r²SCAN+rVV10 gives BNO4 (100) (P21) a surface energy of 0.14 J/m^2.
r2SCAN meta-GGA gives double perovskite Cl6Cs2InSb (110) a surface energy of 0.13 J/m^2.
r2SCAN meta-GGA predicts that wurtzite-derived beryllium silicon nitride (010) has a surface energy of 2.57 J/m^2.
r2SCAN meta-GGA predicts that AtFr3O3Te (0001) (P3) (remark: may be polar) has a surface energy of 0.33 J/m^2.
r²SCAN+rVV10 predicts that the (100) surface of NO2 (Pnma) has a surface energy of 0.13 J/m^2.
r2SCAN meta-GGA predicts that N4SrV4 (120) (I4/m) has a surface energy of 1.46 J/m^2.
r2SCAN meta-GGA predicts that Ge2S5Tl2 (100) (C2/c) has a surface energy of 0.15 J/m^2.
r²SCAN+rVV10 gives chalcopyrite cadmium tin arsenide (101) a surface energy of 0.69 J/m^2.
r²SCAN+U gives the (10-14) surface of LaCuO3 (R-3c) a surface energy of 1.19 J/m^2.
r²SCAN+U gives the (301) surface of YCuO3 (Pnma) (remark: may be polar) a surface energy of 1.34 J/m^2.
r2SCAN meta-GGA predicts that the (0001) surface of Pd7B3 (P63mc) has a surface energy of 1.61 J/m^2.
r²SCAN+rVV10 gives AgCdITe (0001) (P3m1) a surface energy of 0.37 J/m^2.